{"compound": "hexagonal Tc₃Co (0001) surface", "space_group": "P6₃/mmc, #194", "method": "RPBE", "DFT-RPBE adsorption energy E_ads of N [eV]": -0.96}
{"compound": "orthorhombic SrLa₂Ge₂Si (010) surface", "space_group": "Cmcm, #63", "method": "RPBE", "DFT-RPBE adsorption energy E_ads of N [eV]": -0.87}
{"compound": "trigonal Li₂₄CuZn₇P₄ (0001) surface", "space_group": "P3m1, #156", "method": "RPBE", "DFT-RPBE adsorption energy E_ads of N [eV]": -0.61}
{"compound": "cubic Co₂FeAl (110) surface", "space_group": "Fm-3m, #225", "system": "slab: large", "method": "RPBE", "DFT-RPBE adsorption energy E_ads of N [eV]": -0.56, "RPBE adsorption energy of NH [eV]": -0.25, "E_ads(N) − E_ads(NH) (RPBE) [eV]": -0.32}
{"compound": "orthorhombic Y₄RhSe₃ (010) surface", "space_group": "Cmmm, #65", "method": "RPBE", "DFT-RPBE adsorption energy E_ads of N [eV]": -0.93}
{"compound": "ZrZn", "space_group": "Pm-3m", "method": "RPBE", "remark": "−1.88 eV on another face", "DFT-RPBE adsorption energy E_ads of N [eV]": -3.27}
{"compound": "ZrTc2", "space_group": "P63/mmc", "system": "(0001) surface", "method": "RPBE", "DFT-RPBE adsorption energy E_ads of N [eV]": -1.12, "DFT-RPBE adsorption energy E_ads of O [eV]": -1.65, "RPBE adsorption energy difference E_ads(N) − E_ads(O) [eV]": 0.54}
{"compound": "rhombohedral GaAl₃Ge₂SbAs₃ (11-20) surface", "space_group": "R3m, #160", "method": "RPBE", "DFT-RPBE adsorption energy E_ads of N [eV]": 0.81}
{"compound": "Ba5Zn3O", "space_group": "P4/mmm", "system": "(001) surface", "method": "RPBE", "remark": "relaxed again to a volume 11% larger than its try's", "DFT-RPBE adsorption energy E_ads of N [eV]": -0.56}
{"compound": "hexagonal LaNi₂Zn₃", "space_group": "P6/mmm, #191", "method": "RPBE", "remark": "−0.16 eV and −0.70 eV on other faces", "DFT-RPBE adsorption energy E_ads of N [eV]": -0.64}
{"compound": "rhombohedral Y₉Bi₂RuSe₆ (2-1-16) surface", "space_group": "R-3, #148", "method": "RPBE", "DFT-RPBE adsorption energy E_ads of N [eV]": -1.63}
{"compound": "monoclinic CaLaCoNiAl₄ (001) surface", "space_group": "P2₁/m, #11", "method": "RPBE", "remark": "relaxed again to a volume 8% larger than its try's", "DFT-RPBE adsorption energy E_ads of N [eV]": -1.03}